First-principles data

[r²SCAN+rVV10] RuCu₂O₅ (P4mm): calculated band gap = 0.67 eV
[HSE06] CrBa₃S₅ (P6₃/mcm): calculated band gap = 0.00 eV
[r2SCAN] Pd₄La₂SbP₃ (P4̄m2): calculated band gap = 0.00 eV
[HSE06] Rb₃HSe₂O₈ (C2/m): calculated band gap = 5.95 eV
[HSE06] Ag3MnI2Cl6 (C2/m): calculated band gap = 0.00 eV
[r2SCAN] Cu₂Ti₃Zr (P4mm): calculated band gap = 0.00 eV
[HSE06] C₂₈H₃₂ClCuN₈S₄ (I4̄): calculated band gap = 3.79 eV
[HSE06] MnRb₂I₂Cl₄ (I4/mmm): calculated band gap = 0.66 eV